We ran r²SCAN on CuNi2Sb [Fm-3m, no. 225] and found that its centre of the filled Cu d states is -3.13 eV.